Simulation summary

With GGA-PBE, we obtain for a freestanding sheet of Mg₂SiSe₆S (remark: doubtful) an electron affinity of 4.67 eV.
With GGA-PBE, we obtain for a freestanding sheet of MgI₂ (magnesium diiodide) an electron affinity of 2.61 eV.
Calculations on a freestanding sheet of GeSb₂Se₄ with PW91 (remark: doubtful) yield an electron affinity of 4.92 eV.
With HSE06@PBE, we obtain for a sheet of BiSbS3 (-1.5% uniaxial strain in its plane, at right angles to a shortest lattice vector) (remark: doubtful) an electron affinity of 4.88 eV.
With GGA-PBE, we obtain for a freestanding sheet of SnSe₂ (stannic selenide) (at the lattice parameters of SnS₂) an electron affinity of 5.09 eV.
With rev-vdW-DF2, we obtain for a sheet of Sb2PCl2I an electron affinity of 4.12 eV.
With r²SCAN, we obtain for a sheet of CrOBr (+1.5% biaxial strain in its plane) an electron affinity of 4.76 eV.
With GGA-PBE, we obtain for a sheet of Hf4P2Se3SCl2 (remark: doubtful) an electron affinity of 5.00 eV.
With HSE, we obtain for a freestanding sheet of Mo₃Se₅S (remark: doubtful) an electron affinity of 3.97 eV.
With PBE+rVV10L, we obtain for a freestanding sheet of MoSe₂ (molybdenum(IV) selenide) an electron affinity of 3.84 eV.
Calculations on a freestanding sheet of ZrSSe with HSE03 (remark: doubtful) yield an electron affinity of 5.05 eV.
Calculations on a freestanding sheet of W₂S₃Se (biaxial in-plane strain ε = +1%) with GGA-PBE (remark: doubtful) yield an electron affinity of 4.15 eV.
Calculations on a sheet of GaTe with r²SCAN yield an electron affinity of 3.71 eV.
Calculations on a freestanding sheet of WS₂ (tungsten(IV) sulfide) (+2% in-plane uniaxial strain perpendicular to the shortest lattice vector, other dimensions fixed) with HSE06@PBE yield an electron affinity of 3.59 eV.
Calculations on a freestanding sheet of CrCl₃ (chromic chloride) (biaxial in-plane strain ε = +3%) with DFT-LDA yield an electron affinity of 4.96 eV.
Calculations on a freestanding sheet of Ge₂SSe (biaxial in-plane strain ε = -1%) with r²SCAN (remark: doubtful: it relaxed to a cell whose proportions differ from the given one's by over 8%) yield an electron affinity of 3.34 eV.
With DFT-LDA, we obtain for a sheet of WMoO6 (-2% biaxial strain in its plane) (remark: doubtful) an electron affinity of 8.83 eV.
With HSEsol, we obtain for a freestanding sheet of SnCdSSe (remark: doubtful) an electron affinity of 3.51 eV.
Calculations on a freestanding sheet of PbSe (lead monoselenide) (at the lattice parameters of SnSe) with HSE yield an electron affinity of 2.83 eV.
Calculations on a freestanding sheet of BiSbSeTe₂ with r²SCAN yield an electron affinity of 4.44 eV.
Calculations on a freestanding sheet of Mo₂SeS₃ (biaxial in-plane strain ε = +1.6%) with HSE03 (remark: doubtful) yield an electron affinity of 3.95 eV.
With GGA-PBE, we obtain for a freestanding sheet of WMoS₄ an electron affinity of 4.10 eV.
With PBE+D3, we obtain for a sheet of Bi4Sb2Te9 (+1% biaxial strain in its plane) (remark: doubtful) an electron affinity of 4.48 eV.
With r²SCAN, we obtain for a freestanding sheet of Sn₂S₃Se (uniaxial ε = +6% along the shortest lattice translation) an electron affinity of 5.56 eV.
With optB88-vdW, we obtain for a freestanding sheet of PtS₂ (platinum disulphide) an electron affinity of 4.74 eV.
Calculations on a freestanding sheet of MgO (magnesium monoxide) with HSE yield an electron affinity of 1.71 eV.
Calculations on a sheet of ZrSn2S3Se3 with GGA-PBE (remark: doubtful) yield an electron affinity of 5.74 eV.
Calculations on a freestanding sheet of Mo₂SeTe₃ (in-plane uniaxial ε = +0.5%, ⊥ shortest lattice translation) with GGA-PBEsol (remark: doubtful) yield an electron affinity of 3.67 eV.
Calculations on a freestanding sheet of Hf₂TiSe₆ (in-plane uniaxial ε = +2%, ⊥ shortest lattice translation) with r²SCAN yield an electron affinity of 5.24 eV.
With HSEsol, we obtain for a freestanding sheet of BiIn₂SbTe₆ (uniaxial Δa/a0 = +2% at fixed transverse dimensions, with a the shortest lattice vector) (remark: doubtful: the step to a band edge, which was taken from another method's bands, may not hold here) an electron affinity of 5.28 eV.
Calculations on a freestanding sheet of SnGeSb₄Te₈ with GGA-PBE yield an electron affinity of 4.12 eV.
Calculations on a sheet of InTe with r²SCAN yield an electron affinity of 3.73 eV.